Simulation summary

## Mo₃InTe₃ [P6₃/m, no. 176], Zn_In, substituted fraction x = 1/4
GGA-PBEsol results
lattice parameter a: 9.248 Å
length of lattice vector c: 4.571 Å
avg. dopant–NN distance (9 neighbors): 3.440 Å
volume change per atom: -1.384 %